DFT results

formula  space group  method  remark  energy relative to the Pnc2 phase [meV per atom]
aluminum orthotantalate  Pc  DFT-PBEsol  -  -7.660
vanadium trifluoride oxide  P-42_1m  SCAN  doubtful: it includes the strain energy of another functional's geometry  -94.98